| Formula | Symmetry | Case | Functional | Remark | Result | experimental value |
|---|---|---|---|---|---|---|
| BaAgAlF6 | P312 | at 6 GPa | HSE06 | - | calculated smallest direct gap 5.171 eV; median energy of the optical transitions 16.91 eV | - |
| monoclinic CdSnO2 | P21/m | - | HSE06@PBE | - | calculated smallest direct gap 1.698 eV | - |
| alpha-Bi2SeO5 | Aem2 | +4.5% biaxial strain in the (010) plane | sX-LDA | - | calculated smallest direct gap 4.199 eV | - |
| monoclinic Cu2ZrK2S4 | C2/m | - | SG4 | doubtful: the gap is so narrow that the bands may be crossed or inverted | calculated smallest direct gap 0.028 eV | - |
| orthorhombic NbLi3S2Se2 | Cmm2 | +0.8% (100) biaxial strain | SOGGA | - | calculated smallest direct gap 2.760 eV | - |
| triclinic AlInCu2SSe3 | P1 | - | HSE06 | - | calculated smallest direct gap 1.688 eV; median energy of the optical transitions 6.230 eV | - |
| trigonal Zn5CdSSe5 | P3m1 | - | PBEsol | - | calculated smallest direct gap 1.178 eV | - |
| Mg2AgH5 | Cmcm | - | HSE06 | - | calculated smallest direct gap 2.066 eV | - |
| monoclinic InSbS2 | C2/m | - | vdW-DF3-opt1 | - | calculated smallest direct gap 0.601 eV | - |
| monoclinic Bi3SbS3 | P21/m | under biaxial strain of +2% in the (100) plane, other dimensions fixed | HSE06 | - | calculated smallest direct gap 1.031 eV | - |
| cubic KCs2SbF6 | Fm-3m | - | PBE0 | - | calculated smallest direct gap 6.207 eV; median energy of the optical transitions 13.89 eV | - |
| monoclinic Ga2SrBaF10 | C2 | - | PBEsol | - | calculated smallest direct gap 5.593 eV | - |
| corundum-type indium(III) sulfide | - | - | r2SCANh | - | calculated smallest direct gap 1.861 eV | In2S3 (β, tetragonal, spinel type, I41/amd): smallest direct gap = 2.03 eV |
| rhombohedral AuBa2P | R3m | - | HSE06 | - | calculated smallest direct gap 1.457 eV; shear modulus (Hill average) 12.79 GPa; Young's modulus (Hill average) 32.66 GPa; elastic constant C11 44.38 GPa; elastic constant C12 18.15 GPa; elastic constant C13 13.89 GPa | - |
| triclinic C16H20S2 | P-1 | under 4 GPa | DSH | - | calculated smallest direct gap 4.116 eV | - |
| hexagonal SnZnSSe | P63mc | under biaxial strain of +1% in the (0001) plane, other dimensions fixed | rev-vdW-DF2 | - | calculated smallest direct gap 1.061 eV | - |
| Sr4SeTe3 | Cmmm | -1.2% uniaxial strain along [100] | r²SCAN | - | calculated smallest direct gap 2.160 eV | - |
| PbMg2S3 | P3m1 | - | PBE0 | - | calculated smallest direct gap 3.089 eV | - |
| triclinic Sn4K2SeS7 | P1 | +3% (010) biaxial strain | HSE06 | - | calculated smallest direct gap 2.826 eV | - |
| Li3N | Pm-3m | - | r²SCAN | - | calculated smallest direct gap 1.989 eV | - |
| trigonal Cd3MgSeTe3 | P3m1 | under biaxial strain of -3.6% in the (0001) plane, other dimensions fixed | HSE06 | - | calculated smallest direct gap 1.488 eV; median energy of the optical transitions 5.823 eV; energy relative to the unstrained cell 28.86 meV/atom; mean in-plane stress, positive in tension -3.965 GPa | - |
| Sr3GeO5 | P-43m | - | r²SCAN | - | calculated smallest direct gap 2.834 eV | - |
| cubic LiSbF6 (lithium hexafluoroantimonate(V)) | Fm-3m | - | PBEsol | - | calculated smallest direct gap 4.831 eV | - |
| hexagonal LiS (lithium persulfide) | P63/mmc | +1.5% (0001) biaxial strain | HSE06 | - | calculated smallest direct gap 2.415 eV; hole mass (harmonic mean over directions) 0.868 m_e; energy relative to the unstrained cell 2.134 meV/atom; mean in-plane stress, positive in tension 1.477 GPa | - |